{"compound": "hexagonal As1 Ba1 Cu1", "space_group": "P6_3/mmc", "method": "r²SCAN", "mean atomic volume [Å³/atom]": 25}
{"compound": "orthorhombic Ca2 Pb1", "space_group": "Pnma", "method": "rev-vdW-DF2", "mean atomic volume [Å³/atom]": 32}